- Ni_4 adsorbed on F-covered α-cristobalite SiO<sub>2</sub>(101) (4.9 F/nm²): r²SCAN+rVV10 (remark: this method missed its lab check; reactions weren't searched for, so a lower one may exist) energy of a surface-bond-breaking form relative to the ground-state intact form 0.07 eV
- a rearranged form of fluorinated β-Ga2O3(010), with terminal F and bridging F, after replacing 1.5 O per nm² by 2 F each, 1.37 nm² cell: r²SCAN+rVV10 mean net atomic charge (Bader) of added F with 2 Ga neighbors -0.76 e, d_F-Ga (avg.), added F bound to 2 Ga 1.914 Å
- reaction Co(iPr-amd)2(g) + 2 SiH3CH3(g) → CoSi2(s) + 2 CH3CCH(g) + 4 CH3CN(g) + 2 C2H4(g) + 9 H2(g), iPr-amd: N,N'-diisopropylacetamidinate: ωB97M-V with measured sublimation enthalpies and rev-vdW-DF2's formation energy of the solid (remark: this method missed its lab check) ΔH(298 K) of reaction 9.31 eV
- gaseous Ir(C5Me5)(C2H4), name: (ethylene)(pentamethylcyclopentadienyl)iridium: PBE0-D3(BJ)//ωB97X-D3(BJ) (remark: not checked against measurements) first vertical ionization energy 6.46 eV, adiabatic ionisation energy 6.08 eV, EA_vert 0.28 eV, electron affinity E(optimized neutral) − E(optimized anion) 0.59 eV, vertical electron detachment energy of the anion 0.77 eV